First-principles data

MoOBr3* on tetragonal MoSi2(110) (Mo/Si termination) | r²SCAN+rVV10//rev-vdW-DF2 (remark: the same calculation in rev-vdW-DF2 missed its lab check) | adsorption energy, with more negative values meaning stronger binding: -5.04 eV | ΔEf [Mo(s), HBr(g), H2O(g), H2(g) reference]: -5.81 eV
atomic N adsorbed on bare AlN(10-10), coverage 1.08 per nm² | r²SCAN+rVV10 (remark: not checked against measurements) | Ead (negative values indicate attraction to the surface): -2.55 eV | E(adsorbate/surface) − E(surface) − ½E(N2): 2.24 eV
SiCl4 on clean monoclinic HfO2(-111), adsorbed without dissociation, 0.76/nm² | RPA@PBEsol//r²SCAN+rVV10 (remark: not checked against measurements; at best metastable, as a reacted form is lower in r2SCAN+rVV10) | Ead (negative values indicate attraction to the surface): -1.52 eV
Al(N(CH3)2)2(acac) on Al/Co-terminated CoAl(110), acac: acetylacetonate | r²SCAN+rVV10//rev-vdW-DF2 (remark: the same calculation in rev-vdW-DF2 missed its lab check; the slab's lower magnetic state isn't used) | adsorption energy, with more negative values meaning stronger binding: -2.99 eV | reaction energy of formation from solid aluminum and the gases CH4, H2O, NH3 and H2: 4.91 eV